First-principles data

CaSnP (P4/nmm), (110) facet, top layer CaSnP, then CaSnP by r2SCAN+rVV10 → outer atoms move out from slab middle (Ca) -0.11 Å, outer atoms move out from slab middle (Sn) 0.03 Å, outer atoms move out from slab middle (P) 0.03 Å
NaGaH3BP2O10 (C2/c), (10-1) surface, ending in half a plane of O over P, HO, O, half a plane of O and O by r2SCAN → outer atoms move out from slab middle (O) 0.08 Å
CaMg2Sb2 (P-3m1), (0001) facet, top layer Mg, then Sb by r2SCAN+rVV10 → outer atoms move out from slab middle (Mg) -0.23 Å
manganese ditelluride (Pnnm), (010) facet, top layer Te, then Mn by r2SCAN → outer atoms move out from slab middle (Te) 0.05 Å
Ba8NiPdAu2 (P2/m), (10-1) facet, top layer 2 Ba, then 2 Ba and NiPdAu2 by r2SCAN → outer atoms move out from slab middle (Ba) -0.09 Å
barium orthothiophosphate (P-3m1), (10-10) facet, top layer half a plane of Ba, then 2 S by r2SCAN+rVV10 → outer atoms move out from slab middle (Ba) -0.80 Å
Fe3GaGe2 (P6/mmm), (0001) facet, top layer half a plane of Ge, then Fe3Ga by r2SCAN → outer atoms move out from slab middle (Ge) -0.01 Å
rhodium vanadate (Cmcm), (110) facet, top layer V, then O by r2SCAN → outer atoms move out from slab middle (V) -1.30 Å
HfZr3Ru4 (R-3m), (10-11) facet, top layer half a plane of Zr, then Ru, Zr, Ru and Hf by r2SCAN → outer atoms move out from slab middle (Zr) -0.19 Å
Y4Co4Ga (C2/m), (010) surface, ending in Y4Co4Ga over Y4Co4Ga by r2SCAN → outer atoms move out from slab middle (Y) 0.02 Å, outer atoms move out from slab middle (Ga) 0.06 Å
Sc4C5 (Pbam), (201) facet, top layer C, then ScC by r2SCAN → outer atoms move out from slab middle (C) -0.08 Å
orthorhombic dicobalt phosphide, (101) facet, top layer CoP, then Co by r2SCAN → outer atoms move out from slab middle (Co) -0.24 Å, outer atoms move out from slab middle (P) -0.01 Å
C14H8AgN5 (C2/c), (11-1) facet, top layer 2 H, then 2 C by r2SCAN+rVV10 → outer atoms move out from slab middle (H) -0.26 Å
TlYbS2 (R-3m), (10-14) facet, top layer S, then TlYb by r2SCAN → outer atoms move out from slab middle (S) -0.06 Å
Ag2SnTe2S (Cmc21), (110) facet, top layer SnTeS, then Ag by r2SCAN+rVV10 → outer atoms move out from slab middle (Te) 0.14 Å, outer atoms move out from slab middle (Sn) -0.66 Å, outer atoms move out from slab middle (S) 0.07 Å
La4Zr3O12 (P-1), (031) facet, top layer La4Zr3O12, then La4Zr3O12 by r2SCAN → outer atoms move out from slab middle (La) -0.05 Å